Calculated properties

[HSE06 on r2SCAN geometries] non-crystalline Ga-Zn oxide of metal composition Ga:Zn = 5:1, Ga atom (bonded to 5 O at 1.83 to 2.07 Å), quenched, defect-free, sample ID 1 (remark: such values missed their lab check; a learned potential made the glass): ⁷¹Ga C_Q = -25.3 MHz
[HSE06 on r2SCAN geometries] low-density non-crystalline InGaZnO4 (mass density 4.75 g/cm³), Ga atom (neighbours O at 1.82, 1.82 and 1.91 Å; H at 1.58 Å; nearest metal Zn at 2.96 Å; 1.58 Å from the defect) at an O vacancy holding one H (charge +1; as H on metal; the missing O was bonded to 1 In, 2 Ga and 1 Zn; nearest metals Ga at 1.9 Å, Ga at 2.2 Å, In at 2.3 Å, Zn at 2.5 Å and Ga at 3.0 Å) (remark: such values missed their lab check; a learned potential made the glass): ⁷¹Ga C_Q = 17.6 MHz, η (EFG) = 0.55
[HSE06 on r2SCAN geometries] amorphous-phase Ga2O3, Ga atom (bonded to 4 O at 1.83 to 1.94 Å), quenched, defect-free, sample ID 3 (remark: such values missed their lab check; a learned potential made the glass): ⁷¹Ga C_Q = 21.4 MHz
[HSE06 on r2SCAN geometries] amorphous multicomponent oxide with In, Ga and Zn cations in a mole ratio of 1:3:2, Ga atom (bonded to 4 O at 1.85 to 1.88 Å), quenched, defect-free, sample ID 5 (remark: such values missed their lab check; a learned potential made the glass; the sign means little, as η is near 1): ⁷¹Ga C_Q = 12.4 MHz